Computed values

| crystal | space group | system | functional | remark | result |
|---|---|---|---|---|---|
| Sr2MgTe3 | P-3m1 | - | WC | - | calculated electronic band gap 1.63 eV |
| orthorhombic ordered IrRh2Al1.5Ga1.5 | Pmmm, No. 47 | +2.4% axial strain along [100] at fixed cross-section | CHGNet 0.3.0 (machine-learned potential) | - | strain energy 4.861 meV atom⁻¹; longitudinal stress in uniaxial tension (+) or compression (−) 4.755 GPa |
| tetragonal Cu3FeS4 | I-42m, No. 121 | - | GGA-PBEsol | - | S-wave velocity of the polycrystalline material 2.106 km/s; Debye temperature from elastic wave velocities 277.1 K |
| tetragonal AsB4P3 | I-42m, No. 121 | - | PET-OMat-S (machine-learned potential) | - | formation enthalpy -0.31 eV atom⁻¹ |
| monoclinic C5H13Cl3N2Cd | P21, No. 4 | - | LAK | doubtful: it includes the strain energy of another functional's geometry | formation enthalpy -0.47 eV atom⁻¹ |
| orthorhombic AsLa2Te | Cmme, No. 67 | - | PET-MAD-S 1.6 (machine-learned potential) | - | formation enthalpy -1.89 eV atom⁻¹ |
| trigonal Al2Rh2Si | P-3m1, No. 164 | - | MACE-MPA-0 (machine-learned potential) | - | mean atomic volume 15.1 Å³ per atom |
| Cd5Mg2Te7 | R3m | -2.4% uniaxial strain along [0001] | r2SCAN meta-GGA | - | a-axis length 4.653 Å; lattice parameter c 77.16 Å; mass per unit volume 5.178 g/cm^3; average distance from each atom to its closest neighbor 2.804 Å; min. Cd–1NN distance 2.818 Å; longest Cd bond length in the first coordination shell 2.833 Å |
| cubic CrMn2Pd | Fm-3m, No. 225 | at the lattice parameters of CrMn2Ni | GGA-PBEsol | doubtful | largest local spin magnetic moment μ_spin 2.525 μ_B |
| orthorhombic RuSiTi | Pnma, No. 62 | - | BEEF-vdW | - | formation enthalpy -0.79 eV atom⁻¹ |
| NbPt5Zn2 | I4/mmm | - | GGA-PBEsol | - | electronic DOS in a window of about ±0.2 eV centered on the Fermi energy 0.412 states/eV per atom |
| tetragonal Fe2Hf4IrRh | P4/mmm, No. 123 | - | GGA-PBEsol | - | electronic DOS in a window of about ±0.2 eV centered on the Fermi energy 0.605 states/eV per atom; degree of spin polarisation around E_F 37.69 %; largest local spin magnetic moment μ_spin 1.172 μ_B |
| CBrN | P4/nmm | - | vdW-DF3-opt1 | - | minimum optical phonon frequency ω_min at the Γ point (imaginary modes negative) 64.75 cm^-1 |
| tetragonal EuGe3Pt | I4mm, No. 107 | - | GGA-PBEsol | - | electronic DOS in a window of about ±0.2 eV centered on the Fermi energy 0.786 states/eV per atom; degree of spin polarisation around E_F 59.02 %; largest local spin magnetic moment μ_spin 6.518 μ_B |
| Sr3Ca3SeTeS4 | C2 | - | BEEF-vdW | - | formation enthalpy -2.12 eV atom⁻¹ |
| tetragonal AlCr2Mn3 | P4/mmm, No. 123 | under biaxial strain of +1.5% in the (100) plane, other dimensions fixed | TM | - | electronic DOS in a window of about ±0.2 eV centered on the Fermi energy 0.596 states/eV per atom; average in-plane stress (tensile positive) 10.41 GPa |
| HfZr4Ag | P4/mmm | - | PET-OMat-S (machine-learned potential) | - | mean atomic volume 22.1 Å³ per atom |
| rhombohedral O6SnSrTi2 | R3, No. 146 | at 4 GPa | r²SCAN+rVV10 | - | calculated electronic band gap 2.17 eV |
| tetragonal Al4MgPd5 | P4/mmm, No. 123 | -2% equibiaxial strain in (100) | GGA-PBEsol | - | mean atomic volume 14.3 Å³ per atom |
| monoclinic C10F4N4S4 | P21/c, No. 14 | - | PET-MAD-S 1.6+D3(BJ) (machine-learned potential) | without LO-TO splitting | maximum zone-center phonon frequency (no LO-TO splitting) 1582 cm^-1 |
| monoclinic Al5Cu2Ru3 | P2/m, No. 10 | - | GGA-PBEsol | - | mean atomic volume 13.1 Å³ per atom |
| tetragonal ordered InP0.25Sb0.75 | I-42m, No. 121 | at the lattice parameters of In4AsSb3 | GGA-PBEsol | - | B_0 42 GPa |
| Sn5GeSe6 | C2/m | - | GGA-PBEsol | - | formation enthalpy -0.40 eV atom⁻¹ |
| tetragonal Ba2F2IrRhTa2 | P-4m2, No. 115 | - | vdW-DF-cx | doubtful: it includes the strain energy of another functional's geometry | formation enthalpy -1.18 eV atom⁻¹ |